Task: estimate the DFT-PBEsol result for monoclinic GeSi2O6 [C2] (uniaxial strain ε = -1.6% along [001]).
Answer: CBM effective mass 0.52 mₑ